| Compound | Symmetry | Method | net spin moment [μ_B/atom] |
|---|---|---|---|
| nadorite (ClO2PbSb) | - | r2SCAN meta-GGA | 0.0 |
| BeN4Ti3 | No. 160 | r²SCAN+rVV10 | 0.0 |